{"compound": "orthorhombic thallium copper hafnium sulfide (TlCuHfS₃)", "space_group": "No. 62", "method": "phonons at Γ and the response to a field (r²SCAN)", "low-frequency dielectric constant used as input to AMSET": 25.0, "effective polar phonon frequency in energy units [meV]": 22}
{"compound": "gallium arsenide (GaAs)", "system": "temperature: 300, bands: hse06, carriers: electrons, doping: 18", "method": "phonons at Γ and the response to a field (r²SCAN)", "low-frequency dielectric constant used as input to AMSET": 13.6, "effective polar phonon frequency in energy units [meV]": 36}
{"compound": "rhombohedral ordered Cd₀.₅Zn₀.₅Te", "space_group": "No. 160", "system": "temperature: 600, bands: hse06, carriers: holes, doping: 19", "method": "phonons at Γ and the response to a field (r²SCAN)", "low-frequency dielectric constant used as input to AMSET": 10.9, "effective polar phonon frequency in energy units [meV]": 22}
{"compound": "monoclinic Au₂SbAsTe₂", "space_group": "No. 4", "method": "phonons at Γ and the response to a field (r²SCAN+rVV10)", "low-frequency dielectric constant used as input to AMSET": 21.7, "effective polar phonon frequency in energy units [meV]": 12}
{"compound": "PbCu2O2", "space_group": "C2/c", "system": "temperature: 600, bands: hse06, carriers: electrons, doping: 19", "method": "phonons at Γ and the response to a field (r²SCAN+U)", "low-frequency dielectric constant used as input to AMSET": 13.9, "effective polar phonon frequency in energy units [meV]": 28}
{"compound": "monoclinic palladium bromide (PdBr₂)", "space_group": "No. 14", "method": "phonons at Γ and the response to a field (r²SCAN)", "low-frequency dielectric constant used as input to AMSET": 8.7, "effective polar phonon frequency in energy units [meV]": 11}
{"compound": "rhombohedral GeTe", "method": "phonons at Γ and the response to a field (r²SCAN+rVV10)", "low-frequency dielectric constant used as input to AMSET": 81.5, "effective polar phonon frequency in energy units [meV]": 20}
{"compound": "hexagonal cadmium telluride (CdTe)", "space_group": "No. 181", "method": "phonons at Γ and the response to a field (r²SCAN+rVV10)", "low-frequency dielectric constant used as input to AMSET": 17.7, "effective polar phonon frequency in energy units [meV]": 12}
{"compound": "cubic perovskite SrGeO₃", "system": "temperature: 300, bands: hse06, carriers: electrons, doping: 19", "method": "phonons at Γ and the response to a field (r²SCAN)", "low-frequency dielectric constant used as input to AMSET": 20.4, "effective polar phonon frequency in energy units [meV]": 71}
{"compound": "monoclinic ordered CdAs₀.₅P₀.₅", "space_group": "No. 14", "system": "temperature: 900, bands: hse06, carriers: electrons, doping: 19", "method": "phonons at Γ and the response to a field (r²SCAN+rVV10)", "low-frequency dielectric constant used as input to AMSET": 25.1, "effective polar phonon frequency in energy units [meV]": 15}
{"compound": "rhombohedral GaGe₂AsTe₆", "space_group": "No. 146", "system": "temperature: 600, bands: hse06, carriers: holes, doping: 19", "method": "phonons at Γ and the response to a field (r²SCAN+rVV10)", "low-frequency dielectric constant used as input to AMSET": 34.1, "effective polar phonon frequency in energy units [meV]": 16}
{"compound": "rhombohedral lutetium yttrium carbide (Lu₃YC₃)", "space_group": "No. 161", "system": "temperature: 600, bands: hse06, carriers: holes, doping: 19", "method": "phonons at Γ and the response to a field (r²SCAN)", "low-frequency dielectric constant used as input to AMSET": 60.2, "effective polar phonon frequency in energy units [meV]": 40}
{"compound": "trigonal barium zinc arsenide (BaZn₂As₂)", "space_group": "No. 164", "system": "temperature: 600, bands: hse06, carriers: electrons, doping: 19", "method": "phonons at Γ and the response to a field (r²SCAN)", "low-frequency dielectric constant used as input to AMSET": 20.8, "effective polar phonon frequency in energy units [meV]": 24}
{"compound": "triclinic CuTeCl₅", "space_group": "No. 2", "method": "phonons at Γ and the response to a field (r²SCAN+U+rVV10)", "low-frequency dielectric constant used as input to AMSET": 11.0, "effective polar phonon frequency in energy units [meV]": 28}
{"compound": "WMoO6", "space_group": "Pc", "system": "temperature: 900, bands: hse06, carriers: electrons, doping: 19", "method": "phonons at Γ and the response to a field (r²SCAN)", "low-frequency dielectric constant used as input to AMSET": 25.8, "effective polar phonon frequency in energy units [meV]": 84}
{"compound": "tetragonal lithium thallium telluride (LiTlTe₂)", "space_group": "No. 122", "system": "temperature: 600, bands: hse06, carriers: holes, doping: 19", "method": "phonons at Γ and the response to a field (r²SCAN)", "low-frequency dielectric constant used as input to AMSET": 13.8, "effective polar phonon frequency in energy units [meV]": 13}
{"compound": "YPtSb", "space_group": "F-43m", "system": "temperature: 300, bands: hse06, carriers: holes, doping: 19", "method": "phonons at Γ and the response to a field (r²SCAN)", "low-frequency dielectric constant used as input to AMSET": 19.3, "effective polar phonon frequency in energy units [meV]": 19}
{"compound": "monoclinic AgCuSiTe₃", "space_group": "No. 9", "system": "temperature: 600, bands: hse06, carriers: electrons, doping: 19", "method": "phonons at Γ and the response to a field (r²SCAN)", "low-frequency dielectric constant used as input to AMSET": 13.0, "effective polar phonon frequency in energy units [meV]": 24}
{"compound": "monoclinic bismuth sulfide (BiS₂)", "space_group": "No. 12", "method": "phonons at Γ and the response to a field (r²SCAN+rVV10)", "low-frequency dielectric constant used as input to AMSET": 52.9, "effective polar phonon frequency in energy units [meV]": 25}
{"compound": "trigonal ordered HgW₁.₅Mo₀.₅Se₃S", "space_group": "No. 164", "system": "temperature: 600, bands: hse06, carriers: electrons, doping: 19", "method": "phonons at Γ and the response to a field (r²SCAN+rVV10)", "low-frequency dielectric constant used as input to AMSET": 14.1, "effective polar phonon frequency in energy units [meV]": 18}
{"compound": "AgCuSc2Te4", "space_group": "P3m1", "system": "temperature: 900, bands: hse06, carriers: electrons, doping: 19", "method": "phonons at Γ and the response to a field (r²SCAN)", "low-frequency dielectric constant used as input to AMSET": 18.8, "effective polar phonon frequency in energy units [meV]": 26}
{"compound": "rhombohedral SbAsTe₃", "space_group": "No. 160", "system": "temperature: 600, bands: hse06, carriers: holes, doping: 19", "method": "phonons at Γ and the response to a field (r²SCAN+rVV10)", "low-frequency dielectric constant used as input to AMSET": 404.2, "effective polar phonon frequency in energy units [meV]": 18}
{"compound": "Ag2ZnSiTe4", "space_group": "I-4", "system": "temperature: 300, bands: hse06, carriers: electrons, doping: 19", "method": "phonons at Γ and the response to a field (r²SCAN)", "low-frequency dielectric constant used as input to AMSET": 11.3, "effective polar phonon frequency in energy units [meV]": 21}
{"compound": "Te2S", "space_group": "C2", "system": "temperature: 600, bands: hse06, carriers: holes, doping: 19", "method": "phonons at Γ and the response to a field (r²SCAN)", "low-frequency dielectric constant used as input to AMSET": 16.6, "effective polar phonon frequency in energy units [meV]": 18}
{"compound": "β-Ga₂O₃", "method": "phonons at Γ and the response to a field (r²SCAN)", "low-frequency dielectric constant used as input to AMSET": 10.9, "effective polar phonon frequency in energy units [meV]": 67}
{"compound": "Y3InTe6", "space_group": "Cmc21", "system": "temperature: 900, bands: hse06, carriers: holes, doping: 19", "method": "phonons at Γ and the response to a field (r²SCAN)", "low-frequency dielectric constant used as input to AMSET": 15.1, "effective polar phonon frequency in energy units [meV]": 21}
{"compound": "tetragonal ordered Cu₂Cd₀.₅Zn₀.₅O₄", "space_group": "No. 82", "system": "temperature: 900, bands: hse06, carriers: electrons, doping: 19", "method": "phonons at Γ and the response to a field (r²SCAN)", "low-frequency dielectric constant used as input to AMSET": 17.5, "effective polar phonon frequency in energy units [meV]": 27}
{"compound": "Ag6Sn9GeP12", "space_group": "I-4", "system": "temperature: 900, bands: hse06, carriers: electrons, doping: 19", "method": "phonons at Γ and the response to a field (r²SCAN)", "low-frequency dielectric constant used as input to AMSET": 19.8, "effective polar phonon frequency in energy units [meV]": 15}
{"compound": "orthorhombic Bi₂Se₂S", "space_group": "No. 62", "method": "phonons at Γ and the response to a field (r²SCAN+rVV10)", "low-frequency dielectric constant used as input to AMSET": 68.6, "effective polar phonon frequency in energy units [meV]": 20}
{"compound": "kesterite Ag₂ZnSnTe₄", "system": "temperature: 600, bands: hse06, carriers: holes, doping: 19", "method": "phonons at Γ and the response to a field (r²SCAN)", "low-frequency dielectric constant used as input to AMSET": 13.5, "effective polar phonon frequency in energy units [meV]": 19}
{"compound": "trigonal calcium cadmium zinc antimonide (CaCdZnSb₂)", "space_group": "No. 156", "system": "temperature: 300, bands: hse06, carriers: electrons, doping: 19", "method": "phonons at Γ and the response to a field (r²SCAN)", "low-frequency dielectric constant used as input to AMSET": 24.5, "effective polar phonon frequency in energy units [meV]": 21}
{"compound": "LuCuZnAs2", "space_group": "P3m1", "system": "temperature: 900, bands: hse06, carriers: holes, doping: 19", "method": "phonons at Γ and the response to a field (r²SCAN)", "low-frequency dielectric constant used as input to AMSET": 26.8, "effective polar phonon frequency in energy units [meV]": 24}